DFT results

Formula  Space group  Case  Functional  Remark  Surface energy [J/m2]  experimental value
Cu2 O1  Pn-3m, cubic  (111) face, 12.1 Å film  LDA  -  1.09  -
B1 La1 Ni1 P1  P4/nmm, tetragonal  (100) face, 8.1 Å film  PBEsol  -  1.30  -
In1 O4 Sc1 Zn1  R3m, rhombohedral  (11-20) face, 6.8 Å film  PBEsol  -  1.10  -
Co2 Pd1  P-3m1, trigonal  (11-20) face, 3.9 Å film  PBE  -  1.89  -
Ba1 Hf2 O6 Sr1  I-42m, tetragonal  (100) face, 8.7 Å film  PBEsol  -  1.34  -
TiVO4  Cmmm  (010) surface, 9.8 Å film  BLYP  doubtful: it includes the strain energy of another functional's geometry  0.32  -
Co1 Sc1 Te1  F-43m, cubic  (110) face, 6.3 Å film  PBEsol  -  1.39  -
Ge2 N4 Sn1  P21/m, monoclinic  (010) face, 4.8 Å film  r2SCAN  -  2.05  -
Au  Fm-3m  (001) surface, 12.4 Å film  EAM (force field)  -  0.62  Au (Fm-3m): mean surface energy 1.35 J/m²
O4 Ta1 Ti1  Cmmm, orthorhombic  (010) face, 6.7 Å film  PBEsol  -  0.57  -
Co1 Ni2 Pt1 Si4  P21/m, monoclinic  (001) face, 7.7 Å film  PBEsol  -  1.82  -
MgZn3O4  Amm2  (010) surface, 7.9 Å film  PBE  -  2.53  -
η-AuSn4  Ccce, orthorhombic  (001) face, 13.3 Å film  PBE  -  0.44  -
HfZrO4  Pmmn  (010) surface, 7.2 Å film  MACE-MPA-0 (machine-learned potential)  -  0.88  -
ScAuGe  P63mc  (11-20) surface, 4.4 Å film  WC  doubtful: it includes the strain energy of another functional's geometry  1.46  -
Hf1 N3 Zr2  I4/mmm, tetragonal  (001) face, 13.7 Å film  rev-vdW-DF2  -  1.93  -
Cl1 H1 Na2  R-3m, rhombohedral  (11-20) face, 5.6 Å film  PBEsol  -  0.36  -
Mo1 P2  Cmc21, orthorhombic  (010) face, 5.6 Å film  revPBE  doubtful: it includes the strain energy of another functional's geometry  1.10  -
Al1 In1 N2  P3m1, trigonal  (11-20) face, 9.9 Å film  PBEsol  -  1.47  -
wurtzite InN  P63mc, hexagonal  (10-10) face, 6.1 Å film  vdW-DF-C09  doubtful: it includes the strain energy of another functional's geometry  1.46  -
C1 F1 K1 O3 Sr1  P-6m2, hexagonal  (11-20) face, 5.2 Å film  SevenNet-l3i5+D3(BJ) (machine-learned potential)  -  0.55  -
Al1 As2 B1  C2/m, monoclinic  (110) face, 3.5 Å film  PET-MAD-S 1.6 (machine-learned potential)  -  0.78  -
Ag1 Al1 Co4 Ti2  Cmmm, orthorhombic  (100) face, 6.0 Å film  PET-OMat-S (machine-learned potential)  -  2.05  -
NiSi  Pmmn  (010) surface, 4.9 Å film  r2SCAN+rVV10  doubtful: it includes the strain energy of another functional's geometry  2.06  -